Computed values

1. HfRhIn (space group Cmcm, no. 63): DFT (r2SCAN) V$_{zz}$(Hf) -5.52 ×10²¹ V/m², η of the EFG at Hf 0.42, abs(C$_{Q}$) for Hf 450 MHz, highest Hf NQR frequency 94.6 MHz, V$_{zz}$(Rh) -3.18 ×10²¹ V/m², η of the EFG at Rh 0.38
2. K$_{3}$TiS$_{3}$ (space group C2/m, no. 12): r²SCAN+rVV10 shifted to the HSE06 gap calculated optical absorption onset relative to E$_{g}$ 0.14 eV, direct absorption onset at α = 10 μm⁻¹ 3.31 eV, direct-transition absorption coefficient α(589 nm) 4.5 per μm, maximum theoretical PV efficiency for a 0.5-micrometer-thick absorber (direct absorption only) 22.5 %
3. KCdInBr$_{6}$ (space group P$\bar{3}$1c, no. 163): r²SCAN+rVV10 abs(C$_{Q}$) for Br 163 MHz, highest Br NQR frequency 90.9 MHz
4. InCrUO$_{6}$ (space group P$\bar{3}$1c, no. 163): r²SCAN+U formation energy -2.56 eV per atom
5. BaGa$_{2}$O(BO$_{3}$)$_{2}$ (space group R32, no. 155): r²SCAN shifted to the HSE06 gap static refractive index n(0) 1.58, electronic dielectric constant 2.49, index of refraction at 589 nm 1.59, long-wavelength Δn 0.017, Δn(589 nm) 0.018, reciprocal dispersive power 59
6. Sr$_{2}$MgZn$_{3}$Ge$_{4}$ (space group P$\bar{4}$m2, no. 115): DFT (r2SCAN) lightness (L*) 72, a* 0.00, b* coordinate in CIELAB colour space -8, C* value in CIELAB color space 8
7. CaPtAgAl$_{5}$ (space group Imm2, no. 44): DFT (r2SCAN) wavelength of the reflectance dip 610 nm, R at the reflectance dip 55 %
8. Ba$_{2}$Ag$_{4}$Zn$_{3}$Sn (space group P$\bar{4}$m2, no. 115): DFT (r2SCAN) V$_{zz}$(Ba) -1.26 ×10²¹ V/m², η of the EFG at Ba 0.60, abs(C$_{Q}$) for Ba 7.18 MHz, highest Ba NQR frequency 3.80 MHz, V$_{zz}$(Sn) -11.0 ×10²¹ V/m², η of the EFG at Sn 0.00
9. VW$_{3}$Cr$_{2}$B$_{4}$ (space group Amm2, no. 38): DFT (r2SCAN) single-crystal elastic constant C11 583 GPa, single-crystal elastic constant C12 203 GPa, single-crystal elastic constant C13 208 GPa, single-crystal elastic constant C22 629 GPa, single-crystal elastic constant C23 184 GPa, single-crystal elastic constant C33 597 GPa
10. NiPt (space group Pmmn, no. 59): DFT (r2SCAN) PDOS(E$_{F}$) of nickel 3d orbitals per eV per atom of Ni 1.40, PDOS(E$_{F}$) of platinum 5d orbitals per eV per atom of Pt 0.66
11. Na14Mn2O9 (space group P-3): r²SCAN+U shifted to the HSE06 gap ordinary-ray index of refraction at a wavelength of 589 nm 1.84, index of refraction along c at a wavelength of 589 nm 1.85
12. SrCaInN (space group Cmcm, no. 63): DFT (r2SCAN) worst-axis resistivity scaling figure of merit ρ$_{0}$ × λ 438 ×10⁻¹⁶ Ω m²
13. Mn$_{2}$PdCuSb$_{2}$ (space group R3m, no. 160): DFT (r2SCAN) shear modulus G 35.1 GPa, Young's modulus of elasticity 93.6 GPa, Poisson's ratio 0.33, crystallographic density D$_{x}$ 7.45 g cm⁻³, modulus of hydrostatic compression 93.7 GPa, universal anisotropy factor A$_{U}$ 0.55
14. Rb$_{2}$HgPb (space group Cmcm, no. 63): r²SCAN shifted to the HSE06 gap calculated optical absorption onset relative to E$_{g}$ 0.19 eV, direct absorption onset at α = 10 μm⁻¹ 1.37 eV, direct-transition absorption coefficient α(589 nm) 85 per μm, maximum theoretical PV efficiency for a 0.5-micrometer-thick absorber (direct absorption only) 11.9 %
15. BaMgPtGa$_{2}$ (space group Imm2, no. 44): DFT (r2SCAN) Drude plasma frequency 4.19 eV, rms Fermi velocity ⟨v_F²⟩^(1/2) 6.17 ×10⁵ m/s, resistivity–mean free path product (ρλ) 18.7 ×10⁻¹⁶ Ω m², lowest plasma frequency ω$_{p}$ 3.78 eV, highest plasma frequency ω$_{p}$ in any direction 4.58 eV, resistivity–mean free path product along the best axis 16.9 ×10⁻¹⁶ Ω m²
16. VSbF$_{10}$ (space group P$\bar{1}$, no. 2): r²SCAN+rVV10 electron density-of-states effective mass 22 m_e, effective DOS N$_{c}$ (T = 300 K) 2.6e+21 per cm³, energy separation between the two lowest conduction bands 0.01 eV, effective mass of holes 6.7 m_e, hole density-of-states effective mass 20 m_e, 300 K effective density of valence-band states N$_{V}$ 2.2e+21 per cm³